## tetragonal Bi2O2Se (#139), (101) facet, 7.4 Å film
LDA results
computed direct band gap: 1.772 eV